Simulation summary

monoclinic RbAgIrF6 (C2) by DFT (r2SCAN) -> fully spin-polarised energy range at the top of the valence band 0.22 eV, E_CBM(opposite spin) − E_CBM 2.57 eV
Y3MgCo2 (P4/mmm) by DFT (r2SCAN) -> Mg local moment 0.07 μB, Co local moment 1.48 μB
rhombohedral Mg2TaWO6 (R3) by r2SCAN+U -> conduction-band effective mass parallel to the ab plane 6.1 m0, effective mass of electrons along the crystallographic c axis 8.8 m0
tetragonal Y2AsSe (I41/amd) by DFT (r2SCAN) -> bare intraband plasma frequency ħω_p 4.67 eV, minimum Drude plasma frequency over polarization directions 4.11 eV, lowest plasmon energy 1.70 eV, transparency window width above the plasmon energy 0.38 eV, percentage of solar radiation absorbed by an opaque slab 52 %, visible light transmission (VLT) through a 10 nm film 75 %
tetragonal Ag4TeS4 (I4/m) by DFT (r2SCAN) -> electronic density of states at the Fermi level N(E_F) 0.55 per eV per atom
orthorhombic Y3IrPdAl2Sn2 (Amm2) by DFT (r2SCAN) -> minimum iridium–aluminum bond distance d_min 2.60 Å, minimum yttrium–iridium bond distance d_min 2.67 Å, minimum palladium–aluminum bond distance d_min 2.76 Å, minimum palladium–tin bond distance d_min 2.80 Å
orthorhombic Ca2AgSbS4 (Fmm2) by r2SCAN+SOC -> hole-band spin splitting 16 meV, valence-band spin-splitting strength α_v 0.51 eV Å, SOC-induced conduction-band spin splitting 200 meV, spin-splitting parameter α of the conduction band 2.3 eV Å
Tl2InGaI4 (P2/m) by r2SCAN+SOC -> hole-band spin splitting 0.00 meV, valence-band spin-splitting strength α_v 0.00 eV Å, SOC-induced conduction-band spin splitting 0.00 meV, spin-splitting parameter α of the conduction band 0.00 eV Å